Calculations on gaseous PdH2 (name: palladium dihydride) with ωB97X-D3(BJ) (remark: a species has a lower, rearranged form) yield a zero-point vibrational energy of 0.270 eV. Calculations on the reaction Si-H + H2O → Si-OH + H2 of one molecule with one Si-H bond in silicon-rich hydrogenated amorphous silicon nitride (SiN:H) with 13% H (modelled as Si52N56H16) (mean over 3 typical bonds) with PBE0-D3(BJ) on r2SCAN+rVV10 geometries (remark: the same calculation in r2SCAN+rVV10 missed its lab check on reaction energies; the glass is a bond-switching model) yield an E_products − E_reactants (free molecule and empty glass as reactants, byproduct removed to the gas phase) of -0.96 eV.